crystal; space group; functional; result
Y8P4S3; C2/m; r²SCAN; "per-atom electron population of the occupied Y(4d) states 2.1; per-atom electron population of the occupied P(3p) states 4.0; P 3p-band center vs. E_F (occupied states) -3.23 eV; per-atom electron population of the occupied S(3p) states 4.7; S 3p-band center vs. E_F (occupied states) -5.12 eV"
Zn2SiO5; Imm2; r²SCAN; "per-atom electron population of the occupied Zn(3d) states 9.9; occupied Zn 3d band center relative to the valence band maximum -4.85 eV; per-atom electron population of the occupied Si(3p) states 0.9; occupied Si 3p band center relative to the valence band maximum -5.27 eV; per-atom electron population of the occupied O(2p) states 5.0; occupied O 2p band center relative to the valence band maximum -3.85 eV"
TaRhAu; Imm2; r²SCAN; "per-atom electron population of the occupied Ta(5d) states 3.9; Ta 5d-band center vs. E_F (occupied states) -3.27 eV; per-atom electron population of the occupied Rh(4d) states 8.3; Rh 4d-band center vs. E_F (occupied states) -2.92 eV; per-atom electron population of the occupied Au(5d) states 9.5; Au 5d-band center vs. E_F (occupied states) -5.59 eV"
BaMgAu2Al; I-4m2; r²SCAN; "per-atom electron population of the occupied Ba(5p) states 6.0; Ba 5p-band center vs. E_F (occupied states) -13.74 eV; per-atom electron population of the occupied Au(5d) states 9.7; Au 5d-band center vs. E_F (occupied states) -5.05 eV; per-atom electron population of the occupied Al(3p) states 2.8; Al 3p-band center vs. E_F (occupied states) -2.88 eV"
LaAuZn11; C2/m; r²SCAN; "per-atom electron population of the occupied Zn(3d) states 10; Zn 3d-band center vs. E_F (occupied states) -7.63 eV"
La4Zn3Si; P4/mmm; r²SCAN; "per-atom electron population of the occupied Si(3p) states 2.8; Si 3p-band center vs. E_F (occupied states) -1.71 eV"
Chevrel-phase LaMo6Se8; -; r²SCAN; "per-atom electron population of the occupied La(5d) states 1.7; per-atom electron population of the occupied La(4f) states 0.2; La 4f-band center vs. E_F (occupied states) -2.10 eV; per-atom electron population of the occupied Mo(4d) states 5.2; Mo 4d-band center vs. E_F (occupied states) -2.46 eV; per-atom electron population of the occupied Se(4p) states 4.4"
BaNi3Ag2; P6/mmm; r²SCAN; "per-atom electron population of the occupied Ba(5p) states 6.0; Ba 5p-band center vs. E_F (occupied states) -13.31 eV; per-atom electron population of the occupied Ni(3d) states 9.0; Ni 3d-band center vs. E_F (occupied states) -1.23 eV; per-atom electron population of the occupied Ag(4d) states 9.8; Ag 4d-band center vs. E_F (occupied states) -5.22 eV"
SrPtSbO6; P312; r²SCAN; "per-atom electron population of the occupied O(2p) states 5.0; O 2p-band center vs. E_F (occupied states) -3.00 eV"
La2RhGe3; Fmmm; r²SCAN; "per-atom electron population of the occupied Ge(4s) states 1.3; Ge 4s-band center vs. E_F (occupied states) -8.83 eV; per-atom electron population of the occupied Ge(4p) states 2.8; Ge 4p-band center vs. E_F (occupied states) -2.89 eV"
HfZr2Mn9; P3m1; r²SCAN; "per-atom electron population of the occupied Hf(5d) states 3.3; Hf 5d-band center vs. E_F (occupied states) -1.92 eV; per-atom electron population of the occupied Zr(4d) states 3.3; Zr 4d-band center vs. E_F (occupied states) -1.88 eV; per-atom electron population of the occupied Mn(3d) states 5.6; Mn 3d-band center vs. E_F (occupied states) -2.96 eV"
Sc2Ni2Zn; C2/c; r²SCAN; "per-atom electron population of the occupied Sc(3d) states 2.0; Sc 3d-band center vs. E_F (occupied states) -2.04 eV; per-atom electron population of the occupied Ni(3d) states 8.9; Ni 3d-band center vs. E_F (occupied states) -2.17 eV; per-atom electron population of the occupied Zn(3d) states 9.9; Zn 3d-band center vs. E_F (occupied states) -7.30 eV"
Ni2In2Ga; Immm; r²SCAN; "per-atom electron population of the occupied Ni(3d) states 8.9; Ni 3d-band center vs. E_F (occupied states) -2.05 eV; per-atom electron population of the occupied In(5s) states 1.1; In 5s-band center vs. E_F (occupied states) -5.74 eV; per-atom electron population of the occupied In(5p) states 2.1; In 5p-band center vs. E_F (occupied states) -3.89 eV"
ScCo2Ga3; P6/mmm; r²SCAN; "per-atom electron population of the occupied Sc(3d) states 1.8; Sc 3d-band center vs. E_F (occupied states) -1.80 eV; per-atom electron population of the occupied Co(3d) states 7.9; Co 3d-band center vs. E_F (occupied states) -1.79 eV; per-atom electron population of the occupied Ga(4s) states 1.0; Ga 4s-band center vs. E_F (occupied states) -7.35 eV"
CsAg2BrCl2; P21/m; r²SCAN+rVV10; "per-atom electron population of the occupied Cs(5p) states 6.0; occupied Cs 5p band center relative to the valence band maximum -6.84 eV; per-atom electron population of the occupied Ag(4d) states 9.9; occupied Ag 4d band center relative to the valence band maximum -2.28 eV; per-atom electron population of the occupied Br(4p) states 5.5; occupied Br 4p band center relative to the valence band maximum -2.30 eV"
PbGa2S4; Fddd; r²SCAN; "per-atom electron population of the occupied Pb(6s) states 2.0; occupied Pb 6s band center relative to the valence band maximum -6.51 eV; per-atom electron population of the occupied Pb(6p) states 1.3; per-atom electron population of the occupied Ga(4s) states 0.9; occupied Ga 4s band center relative to the valence band maximum -7.11 eV; per-atom electron population of the occupied Ga(4p) states 1.7"
MgIrO4; P21/c; r²SCAN; "per-atom electron population of the occupied Ir(5d) states 6.1; Ir 5d-band center vs. E_F (occupied states) -5.05 eV; per-atom electron population of the occupied O(2p) states 4.9; O 2p-band center vs. E_F (occupied states) -3.64 eV"
CaLa7Mn8O24; Pm; r²SCAN+U; "per-atom electron population of the occupied La(5d) states 1.1; La 5d-band center vs. E_F (occupied states) -4.49 eV; per-atom electron population of the occupied La(4f) states 0.2; La 4f-band center vs. E_F (occupied states) -3.55 eV; per-atom electron population of the occupied Mn(3d) states 4.9; Mn 3d-band center vs. E_F (occupied states) -4.51 eV"
C9H4BrN3S2; P21/c; r²SCAN+rVV10; "per-atom electron population of the occupied C(2p) states 2.6; occupied C 2p band center relative to the valence band maximum -5.28 eV; per-atom electron population of the occupied H(1s) states 0.7; occupied H 1s band center relative to the valence band maximum -6.38 eV; per-atom electron population of the occupied N(2p) states 3.5; occupied N 2p band center relative to the valence band maximum -4.11 eV"
Sc2Ni3Ru; R-3m; r²SCAN; "per-atom electron population of the occupied Sc(3d) states 1.9; Sc 3d-band center vs. E_F (occupied states) -2.30 eV; per-atom electron population of the occupied Ni(3d) states 8.8; Ni 3d-band center vs. E_F (occupied states) -2.15 eV; per-atom electron population of the occupied Ru(4d) states 7.6; Ru 4d-band center vs. E_F (occupied states) -2.53 eV"
NiCu; Pmmn; r²SCAN; "per-atom electron population of the occupied Ni(3d) states 8.9; Ni 3d-band center vs. E_F (occupied states) -1.84 eV; per-atom electron population of the occupied Cu(3d) states 9.8; Cu 3d-band center vs. E_F (occupied states) -2.99 eV"
C8H21Cl2NOPdS2; P-1; r²SCAN+rVV10; "per-atom electron population of the occupied N(2p) states 3.7; occupied N 2p band center relative to the valence band maximum -5.59 eV; per-atom electron population of the occupied H(1s) states 0.6; occupied H 1s band center relative to the valence band maximum -5.06 eV; per-atom electron population of the occupied Pd(4d) states 8.9; occupied Pd 4d band center relative to the valence band maximum -1.61 eV"
C3H7FeN2O2S; P-1; r²SCAN+rVV10; "per-atom electron population of the occupied N(2p) states 2.9; occupied N 2p band center relative to the valence band maximum -6.60 eV; per-atom electron population of the occupied H(1s) states 0.7; occupied H 1s band center relative to the valence band maximum -5.37 eV; per-atom electron population of the occupied S(3p) states 4.2; occupied S 3p band center relative to the valence band maximum -3.36 eV"
YbY2RhPd2Pb3; Amm2; r²SCAN; "per-atom electron population of the occupied Yb(5d) states 1.9; Yb 5d-band center vs. E_F (occupied states) -3.34 eV; per-atom electron population of the occupied Yb(4f) states 13.7; Yb 4f-band center vs. E_F (occupied states) -0.61 eV; per-atom electron population of the occupied Y(4d) states 1.9; Y 4d-band center vs. E_F (occupied states) -2.35 eV"